First-principles data

rev-vdW-DF2 gives Si2 adsorbed on Ru(0001) (remark: an adsorbate's atoms are at most weakly bonded to each other) a shortest bond from adsorbate Si to surface Ru of 2.39 Å and a Si-Si bond length within the adsorbate of 2.67 Å.